[PBEsol] ThCr2Si2-type SrCo2P2, (1 0 1) surface plane, film thickness 3.5 Å: surface formation energy = 1.40 J m-2
[PBE] stishovite (silica) (space group P4_2/mnm, no. 136), (0 0 1) surface plane, film thickness 16.2 Å: surface formation energy = 2.55 J m-2; vs expt.: SiO2 (amorphous): mean surface energy 0.27 J/m² (surface enthalpy)